DFT results

compound; system; method; remark; NQCC C_Q for Ga-71 [MHz]
amorphous InGaZnO4 of low density (5.24 g/cm³); Ga atom (bonded to 4 O at 1.81 to 1.94 Å), defect-free, quenched sample 7; LAK on r²SCAN geometries; "such values missed their lab check; a learned potential made the glass; the sign means little, as η is near 1"; 23.0